Calculations on a cadmium–tellurium divacancy in zinc-blende cadmium telluride (charge +2) with r²SCAN yield a Bader charge of one Cd atom 5.7 Å from the defect center of 0.59 e and a Cd Bader charge (mean of 2 atoms, 5.8 Å from defect centre) of 0.59 e.